Calculated properties

We ran a mean-field microkinetic model on r²SCAN+rVV10//rev-vdW-DF2 (worse than guessing on published processes) on thermal-mode ALD of CoSi2, step 1 Co(CH2CHCH2)(CO)3, step 2 SiH4, step 3 H2, on the CoSi2(110) growth surface with both Co and Si in the terminating layer (doses: 10 Pa for 2 s then 100 Pa for 10 s then 100 Pa for 10 s, with 5 s purges) (remark: this model missed its lab check; the model has no sink for the precursor's carbon, so any that stays limits growth; self-limited growth, with solid SiC favoured) and found that its net GPC (Co, 400 °C) is 0.45 atoms/nm² and its net GPC (Si, 400 °C) is 0.90 atoms/nm².